Simulation summary

When ordered CdS₀.₅Se₀.₅ [Cccm] is calculated with DFT-PBEsol (remark: doubtful: it relaxed to a cell whose proportions differ from the given one's by over 8%), the energy relative to the I41/amd order is -0.125 meV/atom.